DFT-r2SCAN gives Cu4MgY (F-43m) a lattice constant a of 7.168 Å.

PBEsol on rescaled r²SCAN geometries (VASP) gives N on P's site at the intrinsic stacking fault on (111) in InP (F-43m) (charge 0, relative to its site in the bulk) (remark: not checked against measurements) a site energy (0.4 Å from the fault's middle towards the anion face, in hexagonal stacking) of -0.001 eV and a site energy (3.0 Å from the fault's middle towards the cation face, in hexagonal stacking) of -0.009 eV.

rev-vdW-DF2//r²SCAN+rVV10 predicts that di-sec-butylamine adsorbed on hydroxylated α-Al2O3(0001), with 15.3 bridging OH per nm² (non-dissociative adsorption, θ = 0.73 nm⁻²) (remark: not checked against measurements) has an adsorption energy (negative if bound) of -0.81 eV.

ωB97M-V//r²SCAN+rVV10 predicts that the etch step *HfF2 + *O + HF(g) → *HfF2-F + *O-H (HF splitting its H-F bond; once the site has reacted with 2 HF) on bare m-HfO2(-111) surface (in-plane supercell area: 1.31 nm2) (remark: not checked against measurements) has an adsorption energy before reaction (negative if bound) of -1.09 eV.

harmonic transition-state theory on rev-vdW-DF2 gives the reaction NH3* + Br* → NH2* + HBr* on the Mo(321) surface (remark: this method missed its lab check on barriers; only an estimate, as no saddle converged) a log10 of the forward rate constant in s⁻¹ (200 °C, per site at unit coverages) of -2.7, a log10 of the forward rate constant in s⁻¹ (300 °C, per site at unit coverages) of 0.0, a log10 of the forward rate constant in s⁻¹ (400 °C, per site at unit coverages) of 1.9 and a log10 of the backward rate constant in s⁻¹ (300 °C, per site at unit coverages) of 11.7.

PBEsol + Boltzmann transport with a constant mean free path predicts that Bi2K (Fd-3m) (r2SCAN-optimized geometry) (remark: not checked against measurements; without dispersion, so weakly bound layers or chains may lie too far apart) has a transverse orbital magnetoresistance Δρ/ρ (averaged over three axes, with field times mean free path at 100 T nm) of 3.3 %, a transverse orbital magnetoresistance Δρ/ρ (averaged over three axes, with field times mean free path at 1000 T nm) of 80 %, a longitudinal orbital magnetoresistance Δρ/ρ (averaged over three axes, with field times mean free path at 100 T nm) of 2.2 % and a longitudinal orbital magnetoresistance Δρ/ρ (averaged over three axes, with field times mean free path at 1000 T nm) of 45 %.

DFT-r2SCAN predicts that a Sc interstitial in elemental silicon-I (most stable configuration of each charge state) (remark: the spin is unsure) has a lowest principal value of the elastic dipole (positive if it expands the crystal) (charge +1, Fermi level at the valence band top) of 7.8 eV, a middle principal value of the elastic dipole (positive if it expands the crystal) (charge +1, Fermi level at the valence band top) of 7.8 eV and a highest principal value of the elastic dipole (positive if it expands the crystal) (charge +1, Fermi level at the valence band top) of 9.6 eV.

collision theory for hard spheres 5 Å across gives the gas-phase formation of MoClF4 and Al(CH3)2F from MoF5 and Al(CH3)2Cl via ligand exchange (remark: not checked against measurements; no saddle was found, and the real rate may be far lower; the pair may be trapped as a complex) a log10 of an upper bound on the rate constant in cm³ molecule⁻¹ s⁻¹ (100 °C, high-pressure limit) of -9.6, a log10 of an upper bound on the rate constant in cm³ molecule⁻¹ s⁻¹ (200 °C, high-pressure limit) of -9.5, a log10 of an upper bound on the rate constant in cm³ molecule⁻¹ s⁻¹ (300 °C, high-pressure limit) of -9.5 and a log10 of an upper bound on the rate constant in cm³ molecule⁻¹ s⁻¹ (400 °C, high-pressure limit) of -9.4.